Simulation summary

ReO3-type iron trifluoride (space group Pm-3m) by r2SCAN+U => calculated Eg (direct) 4.29 eV
V3Zr3C(100) (space group Fd-3m) by GGA-PBEsol => surface energy per unit area 2.36 J m-2
CuMn2 (space group Fmmm) by r²SCAN => modulus of rigidity 56 GPa, Young's modulus E 141 GPa
Ga2SrGeN4 (space group P6122) by r²SCAN => heat of formation -0.49 eV atom⁻¹
Co3Fe3LiAsP3 (space group P-6m2), double counting: fixed, kelvin: 600 by PBEsol+DMFT at 600 K with a fixed double counting => magnetic-ion contribution to the states at the poorer edge of the DMFT gap (0 if there is no gap or a wide band sets it) 0.00 %
BrF (space group P212121) by r2SCAN+rVV10 => modulus of rigidity 5 GPa, Young's modulus E 13 GPa
CsSrI3 (space group Pnma) by HSE => calculated Eg (direct) 4.77 eV
Hg2TeSe (space group P2/m) by r2SCAN+rVV10 => magnetization M 0.00 μB/atom
FeLaF6 (space group P21/m) by r2SCAN+U => volume 13.6 Å³ per atom
Sr7Nb5O18 (space group P21/c), double counting: following, bands: pbesol, kelvin: 600 by PBEsol+DMFT at 600 K => magnetic-ion contribution to the states at the poorer edge of the DMFT gap (0 if there is no gap or a wide band sets it) 0.00 %
VAlSeS3 (space group P21/m) by r2SCAN+rVV10 => volume 21.9 Å³ per atom
BaCu3NbO5 (space group P2221) by r²SCAN => heat of formation -1.93 eV atom⁻¹